crystal & symmetry & case & functional & remark & result & measured \\
\hline
theta-MnN & I4/mmm & Zn at the Mn position, 1 in every 16 substituted & DFT-r2SCAN & - & substitutional energy 1.50 eV & - \\
LaH$_{2}$I & P$\bar{3}$m1 & atomically thin sheet, 1 ML & HSE06+D3 & doubtful: two programs disagree under rVV10 & orientationally averaged effective hole mass (harmonic average) 0.960 mₑ & - \\
Cs$_{6}$Na$_{3}$Ir$_{3}$O$_{2}$Cl$_{16}$ & P1 & middle impurity pair & DFT-HSE06 & - & computed largest gap near E$_{F}$ 2.096 eV; computed gap between the highest occupied and lowest unoccupied levels 2.096 eV; net spin magnetic moment per cell 2 μ_B; maximum site-projected spin moment 0.545 μ_B; energy of the pair relative to the two isolated defects -0.019 eV & - \\
Rb2CaSn2Se4 & C2/m & (010) surface, 8.3 Å film & BLYP & doubtful: it includes the strain energy of another functional's geometry & γ$_{surf}$ 0.20 J/m² & - \\
MgCuAgI4 & I-4 & - & DFT-r2SCAN & - & atomic volume 35.2 A^3/atom & - \\
TiMo$_{6}$Al & Pm$\bar{3}$ & Si at the Al position, 1 in every 4 substituted & DFT-r2SCAN & - & substitutional energy -0.16 eV & - \\
BaAgZn2 & R-3m & (11-20) surface, 9.0 Å film & HISS+SOC & - & computed VBM–CBM gap 0.00 eV & - \\
AuIn2 & Fm-3m & Si substituting for Au, 1 in 8 & DFT-HSE06 & - & density of states N(E) averaged over approximately E$_{F}$ ± 0.4 eV 0.310 states/eV per atom & - \\
(0001)-oriented Sc$_{4}$Co$_{2}$Au surface & R$\bar{3}$m & slab thickness = 14.2 Å & DFT-r2SCAN & - & density of states N(E) averaged over approximately E$_{F}$ ± 0.2 eV 0.609 states/eV per atom & - \\
(11$\bar{2}$0)-oriented Ba$_{2}$AuP surface & R3m & slab thickness = 11.4 Å & DFT-HSE06 & - & electron affinity χ 1.91 eV & - \\
CsBF4 & Pnma & - & DFT-PBEsol & - & E$_{form}$ -3.07 eV atom⁻¹ & formation enthalpy = -1887.8 kJ/mol (298 K) \\
Ir$_{7}$Ga & Fm$\bar{3}$m & neutral antisite Ir on the Ga sublattice, 32-atom supercell & DFT-r2SCAN & - & average nearest-neighbor outward relaxation at the defect site -0.013 Å; largest displacement of a host atom 0.013 Å & - \\